Simulation summary

r2SCAN+rVV10//rev-vdW-DF2 run on reaction step from CH3CH2OH* and N(CH3)2* to HN(CH3)2* and CH3CH2O* on the Mo(110) facet (remark: the same calculation in rev-vdW-DF2 missed its lab check) finished: activation energy relative to the separately adsorbed reactants = 0.47 eV
HISS run on monoclinic HfO2 (#14), N_{i} defect, total magnetization (μB): 0 for q = -1, 1 for q = -2 (remark: a lower electronic state was found; one charge is never the lowest (negative U); the host also self-traps holes; such values missed their lab check) finished: vertical optical emission energy, defect to valence band, charge -2 before capture = 1.74 eV
LAK with a full core hole on r2SCAN geometries run on non-crystalline In-Ga oxide of metal composition In:Ga = 3:1, O atom (neighbours Ga at 1.81 Å (which has 5 O), In at 2.08 Å (5 O), In at 2.09 Å (6 O)), undefected host, quenched structure no. 1, broadening width 1 eV, energies corrected to reproduce the experimental peak in ZnO (remark: not checked against measurements; a learned potential made the glass) finished: oxygen K-edge photoabsorption cross section at peak 1 of 3 = 0.90 Mb, X-ray absorption cross-section σ at the 2nd of 3 O K-edge peaks = 0.77 Mb, σ_peak (O K-edge XAS, peak 3 of 3) = 0.55 Mb
rev-vdW-DF2 run on CH2CHC* on Ru(0001) finished: total net Bader charge summed over the adsorbate atoms = -0.64 e, ΔΦ_ads at an area of 1.02 nm² per adsorbate = -0.48 eV, wavenumber of the stiffest harmonic adsorbate mode = 3047 cm-1
PW6B95-D3(BJ)//ωB97X-D3(BJ) run on reactant complex of the gas-phase ligand exchange Ir(C2H4)2Cp + AlCl3 → Ir(C2H4)2Cl + AlCpCl2, multiplicity: singlet (remark: not checked against measurements) finished: enthalpy at 298 K with respect to the infinitely separated reactants = -136.7 kJ mol⁻¹
ωB97M-V//ωB97X-D3(BJ) run on gas-phase dissociative ionization e⁻ + CF2=CFCH=CH2 → CF2CFCHCH⁺ (rearranged) + H + 2 e⁻, parent molecule: 1,1,2-trifluoro-1,3-butadiene finished: thermochemical threshold at 0 K = 11.87 eV
r2SCAN+rVV10 on rescaled rev-vdW-DF2 geometries run on Rh(110) with one Rh atom 4.0 Å below the surface replaced by Sn (remark: the same calculation in rev-vdW-DF2 missed its lab check on pure metals) finished: energy change on replacing one rhodium atom with tin (source: solid α-tin, sink: solid rhodium) = -0.77 eV
transition-state theory on r2SCAN+rVV10 run on pristine W(110), tetrakis(dimethylamido)hafnium adsorbed on a full inhibitor layer of CF3COOH (bound by CF3COOH → C2OF3* + O* + ½ H2; 3.4 per nm²), less one molecule per cell,, A = 1.48 nm², P = 10 Pa (remark: not checked against measurements; the adsorbed precursor is ionized, so this holds only at about one per cell; with estimated vibrations) finished: log10 of the fractional coverage of physisorbed or chemisorbed intact molecules in equilibrium with the gas at 250 °C, not counting reactions = -2.1
RPBE on rescaled rev-vdW-DF2 geometries run on atomic P on the Si-terminated C54-TiSi2(111) surface, axes a < b < c, 1.5 P atoms/nm², most stable site (remark: the same calculation in rev-vdW-DF2 missed its lab check on pure metals; the clean surface is partly reconstructed) finished: binding energy of P to the surface with respect to gaseous PH3 minus 3/2 H2 (negative when exothermic) = -0.51 eV
rev-vdW-DF2 run on splitting of chemisorbed TaI4 into adsorbed TaI3 and an iodine adatom on Al-terminated Al3Ta(110) (remark: this method puts whole depositions too far uphill) finished: ΔE_rxn (species adsorbed separately) = -0.43 eV
B3LYP-D4/C-PCM run on aqueous cleavage of the Si-Si bond of SiH(OH)-SiH2 in the ring SiH(OH)(SiH2)4 (a cluster model of amorphous silicon) by OH⁻, direct mechanism with no adduct intermediate, 3 additional explicit waters, etchant concentration 1 mol/L (remark: this method missed its lab check; a lower path may exist) finished: free energy rise between the two structures that determine the ωB97M-V barrier (25 °C) = 88.7 kJ mol⁻¹
optB88-vdW//rev-vdW-DF2 run on surface reaction CH3N(C)CH2CNCH2(ads) + O(ads) → CH3N(C)CH2CNCH(ads) + OH(ads) on Ni(111) (remark: not checked against measurements) finished: ΔE_rxn (species adsorbed separately) = 0.18 eV
PBEsol + Boltzmann transport run on L12 Al3Li(111) with 16.2 O atoms per nm², deposited at random and annealed, average of 2 samples, 111 Å² surface supercell (remark: the same calculation in r2SCAN missed its lab check on pure metals) finished: surface diffuseness 1 − p (0 = fully specular) = 0.911, excess resistivity × film thickness per surface, thick-film limit = 12.89 μΩ cm nm
transition-state theory on ωB97M(2)//PBE0-D3(BJ) run on the gas-phase reaction B(NEtMe)3 + H2S → B(NEtMe)2(SH) + HNEtMe (remark: not checked against measurements; the barrier from the reactants' complex may be much higher) finished: log10(k_obs/s⁻¹) under pseudo-first-order conditions, 100 Pa co-reactant, 200 °C = -6.4, log10(k_obs/s⁻¹) under pseudo-first-order conditions, 100 Pa co-reactant, 300 °C = -4.9, log10(k_obs/s⁻¹) under pseudo-first-order conditions, 100 Pa co-reactant, 400 °C = -3.8
r2SCAN+rVV10 run on NbOI2-structured monolayer NbOBr2, at +2% biaxial strain, uniform polarization reversal at fixed lattice, s is the path length over all atoms (remark: not checked against measurements) finished: polar displacement of the metals along the metal-oxygen chain axis at s = 0.06 Å = 0.17 Å, polar displacement of the metals along the metal-oxygen chain axis at s = 0.12 Å = 0.14 Å, polar displacement of the metals along the metal-oxygen chain axis at s = 0.2 Å = 0.09 Å, polar displacement of the metals along the metal-oxygen chain axis at s = 0.29 Å = 0.02 Å, polar displacement of the metals along the metal-oxygen chain axis at s = 0.38 Å = 0.00 Å
DFT-PBEsol run on single Mo atom adsorbed on a pseudomorphic Rh bilayer on Ir(111) (remark: not checked against measurements; the added element's arrangement is assumed) finished: activation energy for adatom hopping along the easiest direction = 0.520 eV